Calculated properties

formula & case & theory & remark & result \\
\hline
hydroxylated monoclinic HfO2(-111), with 2.3 terminal OH and 2.3 bridging OH per nm² & band of the Hf-O stretch of O bonded to Hf and Mo (mixed with the Hf-O stretch of OH bonded to three Hf; the lower in wavenumber of 2 such; one mode per cell) at the reacting site after the step O-H* + O-MoO2Cl* → (O)2MoO2* + HCl (earlier: MoO2Cl2 binds at O-H and loses Cl as HCl), 1.3 nm² cell & r2SCAN+rVV10 & such values missed their lab check in r2SCAN+rVV10; other bonds also changed, which the equation doesn't show; the product may have lower forms; less sure, as it couples to atoms that were held & harm. freq. 450 cm^-1; ω_harm (D in place of H) 442 cm^-1 \\
amorphous Al2O3 with 7.2 OH per nm² & surface Al atom (bonded to 4 O, and to N of the adsorbate; 1.8 Å below the adsorbate-free surface's top heavy atom) beside intact adsorbed Zr(NMe2)4, coverage 0.45 per nm² & HSE06 ΔSCF on r2SCAN+rVV10 geometries & its lab check passed, but had no case like this; one small patch, and a learned potential made the glass; the surface is metastable, as it has a lower form; its calibration, in a metal, may not carry over; at best metastable, as a reacted form is lower & BE(Al 2p3/2) relative to E_vac of the surface prior to adsorption (single-line experimental calibration) 79.37 eV \\